Crystal, Space group, System, Theory, Remark, Result, experimental value
SnMg2O4, "Pbam, No. 55", "(010) facet, 4.9 Å film", DFT (PBE), -, electron affinity 3.43 eV, -
zinc-blende CdS, "F-43m, No. 216", "(110) facet, 8.3 Å film", DFT (PBEsol), -, electron affinity 4.33 eV, CdS (P63mc): electron affinity = 4.5 eV (approximate value)
Al4P3Sb, "R3m, No. 160", "Ge dopant on an Al site (site 4 of 4), 1 in 16", optB88-vdW, doubtful: it includes the strain energy of another functional's geometry, energy of substitution 2.07 eV, -
ScCu2InO4, P-3m1, -, HSEsol, -, computed widest band gap in the vicinity of the Fermi level 1.966 eV; computed E_LUMO − E_HOMO 1.966 eV, -
alpha-As2Te3, C2/m, -, PBE+D3(BJ), doubtful, effective mass of electrons 0.13 mₑ, electron mass = 0.36 m_e (300 K)
TlAuI4, "P21/c, No. 14", "sheet, 2 layers", HSE06@PBE, -, computed smallest valence-to-conduction band gap at the same k-point 0.939 eV, -
Al2CuRu, "Cmme, No. 67", "(110) facet, 6.4 Å film", DFT (PBE), -, WF 4.66 eV, -
HgCdI4, "P-4m2, No. 115", "neutral H interstitial, 24-atom cell, from the pure elements", DFT-LDA, doubtful: it includes the strain energy of another functional's geometry, energy of formation 1.27 eV, -
CuCo2, "I4/mmm, No. 139", "(110) facet, 5.4 Å film", DFT (PBE), -, total magnetic moment per atom 1.21 μB per atom, -
Ti2SrBaO6, "Fm-3m, No. 225", -, DFT (PBEsol), -, highest Gamma-point phonon wavenumber of the calculated cell 780.5 cm⁻¹, -
Zr2AuSe4, Fd-3m, -, DFT (PBE), doubtful, D(E) averaged from about 0.4 eV below to about 0.4 eV above E_F 0.403 states/eV per atom, -
Nb4CN2, I-4m2, "neutral N vacancy (site 1 of 2), 35-atom cell", DFT (PBEsol), -, D(E) averaged from about 0.4 eV below to about 0.4 eV above E_F 0.466 states/eV per atom, -
TaHf3Si8, "C222, No. 21", -, DFT-LDA, -, D(E) averaged from about 0.4 eV below to about 0.4 eV above E_F 0.247 states/eV per atom, -
Bi2BrCl5, -, sheet, optB88-vdW, doubtful: it includes the strain energy of another functional's geometry, E_mix (reference: BiBr3 and BiCl3 sheets of the same type) 1.223 meV per atom, -
ZrO2, "P42/nmc, No. 137", "(100) facet, 5.4 Å film", r2SCAN+rVV10, doubtful: it includes the strain energy of another functional's geometry, specific surface energy 2.09 J/m², "ZrO2 (tetragonal, P42/nmc): mean surface energy = 0.9 J/m² (powder, nanostructure, surface enthalpy, nanocrystalline, area from XRD crystallite size, oxide melt solution calorimetry)"
AuLi2P, "P63/mmc, No. 194", "Zn dopant on a Li site, 1 in 16", r2SCAN+SOC, -, D(E) averaged from about 0.4 eV below to about 0.4 eV above E_F 0.123 states/eV per atom, -